orthorhombic AgSnTe2 in Pmmn, #59 / r2SCAN+rVV10 / bulk modulus: 59 GPa
orthorhombic MnFe6In3GaTiO18 in Pnn2, #34 / r2SCAN+U / gain of a non-collinear order over the lowest collinear one: 10.2 meV per magnetic atom / gain of a non-collinear order with the crystal held: 8.2 meV per magnetic atom / gain of a non-coplanar order over the lowest flat or collinear one: 0.0 meV per magnetic atom / gain of the lowest order found, collinear or not, over the try's own: 10.2 meV per magnetic atom / angle between the nearest spins that lie on no one line: 119 ° / net moment per magnetic atom with spins free to turn: 0.51 μB
monoclinic Na2SnRuO6 in P21/c, #14 / DFT-HSE06 / computed least direct gap: 0.89 eV
LiGdHfO4 in C2/m / DFT-r2SCAN / volume: 12.9 Å³/atom
Th3Ga2P2 in R-3m / DFT-r2SCAN / magnetic moment: 0.00 μB/atom
monoclinic Cu9Mg8Fe3Sb4O27 in Cm, #8 / r2SCAN+U / formation energy: -1.85 eV/atom
Th2Se3 in Pnma / DFT-r2SCAN / density: 8.70 g/cm³ / energy above competing phases: 10 meV/atom / cohesive energy: 5.84 eV/atom / states at Fermi level: 0.41 per eV per atom
monoclinic Cs5GeO3(NH)(NH2) in C2/m, #12, gap: HSE06, wavelength: 589, thickness: 500 / r2SCAN with independent particles and HSE06's gap, where absorption reaches 1 per μm (remark: 0.83 eV above the gap) / photon energy at which absorption reaches 1 per μm: 3.85 eV